DFT results

formula, space group, case, functional, remark, result
GaSb, "F4̄3m, cubic", "perfect dislocation with an angle of 60° between Burgers vector and line direction, Burgers vector 1/2⟨110⟩, line along ⟨110⟩, glide plane (111), core structure: glide set, with a 5/7 ring and a single period, dipole array with cores 21 Å apart", DFT-r2SCAN, not checked against measurements, "most acute bond angle at the antimony core 82 degrees; upper limit of the bond-angle range at the Sb core 139 degrees; minimum relative change in atomic Voronoi volume at the Sb core, relative to bulk -6.8 %; max[(V_Voronoi − V_bulk)/V_bulk] over atoms at the Sb core 11.2 %"
InP, "F4̄3m, cubic", "30° partial dislocation of Shockley type, Burgers vector 1/6⟨112⟩, line along ⟨110⟩, glide plane (111), core structure: glide set, unreconstructed, dipole array with cores 20 Å apart", DFT-r2SCAN, "not checked against measurements; the cell has little or no gap, so it may not be converged", most acute bond angle at the indium core 94 degrees; upper limit of the bond-angle range at the In core 126 degrees